- Mg2HfN2 [P63mc]: r2SCAN+rVV10 bulk modulus B 127 GPa
- FePdPtTiO6 [Cccm]: r2SCAN+U bulk modulus B 202 GPa
- Li1 N16 Ta8 W4 [P4/mmm, tetragonal]: r2SCAN meta-GGA bulk modulus B 331 GPa
- Ga2 La1 Zn2 [I4/mmm, tetragonal]: r2SCAN meta-GGA bulk modulus B 80 GPa
- Hf1 N4 W2 [Pmc2_1, orthorhombic]: r2SCAN meta-GGA bulk modulus B 285 GPa
- B5 Be1 Ti3 [R32, rhombohedral]: r2SCAN meta-GGA bulk modulus B 234 GPa
- B6 Co4 O13 [I-43m, cubic]: r2SCAN+U bulk modulus B 197 GPa
- ordered TlAgHg0.5Zn1.5As2Se6 [C2, monoclinic]: r2SCAN meta-GGA bulk modulus B 30 GPa
- Cu12 K14 O13 [Pm-3m, cubic]: r2SCAN+U bulk modulus B 25 GPa
- Nb3 Zr1 [Fm-3m, cubic]: r2SCAN meta-GGA bulk modulus B 147 GPa
- Be1 Li1 Si1 [P6_3/mmc, hexagonal]: DFT (PBEsol) bulk modulus B 70 GPa
- La3Ac4Te8 [I4/mmm]: r2SCAN+rVV10 bulk modulus B 49 GPa
- Br1 Ca1 Cs1 I3 Na1 [Pnma, orthorhombic]: r2SCAN meta-GGA bulk modulus B 12 GPa
- Al1 Dy1 O6 W1 [Pna2_1, orthorhombic]: r2SCAN meta-GGA bulk modulus B 197 GPa
- Nb2Be17 [R-3m]: DFT (PBEsol) bulk modulus B 144 GPa [observed: bulk modulus 141 GPa (hR19)]
- CsNa2Ge2Cl7 [Fmm2]: r2SCAN meta-GGA bulk modulus B 15 GPa
- Ga2 Li1 Sb1 Sn1 [R3m, rhombohedral]: r2SCAN+rVV10 bulk modulus B 51 GPa
- Li4 O7 Ta2 [P-1, triclinic]: r2SCAN meta-GGA bulk modulus B 95 GPa
- Bi1 La1 Ni1 [F-43m, cubic]: r2SCAN meta-GGA bulk modulus B 77 GPa
- MgZn2-type TmRu2, non-spin-polarized: r2SCAN meta-GGA bulk modulus B 190 GPa
- Al3 Cu1 Sr1 Zn1 [P-6m2, hexagonal]: DFT (PBEsol) bulk modulus B 73 GPa
- Al2 O7 Si2 [Fdd2, orthorhombic]: r2SCAN meta-GGA bulk modulus B 168 GPa
- MgAl2O4 spinel: r2SCAN meta-GGA bulk modulus B 201 GPa [observed: bulk modulus 197 GPa (spinel, adiabatic)]
- C2 Re1 Sr2 [Pnma, orthorhombic]: DFT (PBEsol) bulk modulus B 58 GPa
- Mg1 Pb4 Se5 [I4/m, tetragonal]: r2SCAN+rVV10 bulk modulus B 53 GPa
- ordered WTe0.5Se0.5S [Cm, monoclinic]: r2SCAN+rVV10 bulk modulus B 49 GPa
- SrSc4O6 [Cmcm]: r2SCAN meta-GGA bulk modulus B 159 GPa
- Y4Cr2NbSbO14 [P2221]: r2SCAN+U bulk modulus B 186 GPa
- Zr2W2O7 [Fd-3m]: r2SCAN+U bulk modulus B 237 GPa
- Al3 Ru1 [P4_2/mnm, tetragonal]: r2SCAN meta-GGA bulk modulus B 123 GPa
- Hf1 O6 Zr2 [Imma, orthorhombic]: r2SCAN meta-GGA bulk modulus B 188 GPa
- Ge1 Mo1 Zr1 [Cmce, orthorhombic]: r2SCAN meta-GGA bulk modulus B 165 GPa